Calculated properties

Tl4PaU3O12 (thallium protactinium uranium oxide) [Im-3m] was studied in r²SCAN+U, where its electron effective mass for density of states calculations equals 8.2 m_0, its Nc at 300 K equals 5.9e+20 cm^-3, its energy separation to the next conduction band of the same spin equals 0.00 eV, its effective mass of a hole (m*h) equals 38 m_0, its density of states effective mass of holes equals 20 m_0 and its valence band effective density of states Nv at 300 K equals 2.3e+21 cm^-3.
ordered Ba0.2Sr0.1Ca0.7 [Cmmm] was studied in r2SCAN, where its magnetization M equals 0.0 μB per atom.
Within r2SCAN, SrCu(SeO4)2 [P-1] is found to have a magnetization M of 0.0 μB per atom.
Within r2SCAN, Co5Ir [Amm2] is found to have a 3d orbital population per Co atom (occupied states) of 7.7, a barycentre of the filled part of the Co 3d band referenced to the Fermi energy of -2.70 eV, a 5d orbital population per Ir atom (occupied states) of 8.0 and a barycentre of the filled part of the Ir 5d band referenced to the Fermi energy of -3.70 eV.
CaScAlSiO6 [P21/c] was studied in r²SCAN shifted to the HSE06 gap, where its refractive index at 589 nm in a direction 50° from the a axis equals 1.73, its principal refractive index at 589 nm (axis inclined 34° to c) equals 1.75 and its b-axis refractive index at 589 nm equals 1.75.
Within r²SCAN+rVV10, RbAm2Cl8 (rubidium americium chloride) [C2/m] is found to have a magnitude of the Am spin magnetic moment with spin-orbit coupling of 5.33 Bohr magnetons and a net spin moment with SOC of 10.67 μB per formula unit.
Within r2SCAN, SrWO4 (strontium tungsten oxide) [Cmc21] is found to have a hole effective mass along a of 1.3 m_0 and a m*h,∥c of 16 m_0.
Within r2SCAN, PuRhH3 [Pm-3m] is found to have a magnitude of the Pu spin magnetic moment with spin-orbit coupling of 4.65 Bohr magnetons and a net spin moment with SOC of 5.39 μB per formula unit.
Within r²SCAN+rVV10 shifted to the HSE06 gap, Y2Se3 (yttrium selenide) [Fddd] is found to have a calculated absorption onset energy minus bandgap of 0.74 eV, a direct absorption onset at α = 10 μm⁻¹ of 3.03 eV, an absorption coefficient at 589 nm from direct transitions of 0.00 per μm and a theoretical maximum power conversion efficiency of a 0.5 μm thick solar cell from direct absorption of 5.9 %.
Ca3Ga4Si2 (calcium gallium silicide) [C2/m] was studied in r2SCAN, where its colour parameter L* equals 74, its redness (a*) equals 1, its b* value equals -3 and its chroma in the CIE L*a*b* colour space equals 3.
Within r²SCAN+rVV10, C2O2N2Br2 [P212121] is found to have a ΔE(VB1–VB2) of 0.00 eV.
Within r2SCAN, the Sc-Co-Au compound Sc5CoAu2 [Pbam] is found to have a distance between the nearest scandium and cobalt atoms of 2.32 Å and a distance between the nearest scandium and gold atoms of 2.78 Å.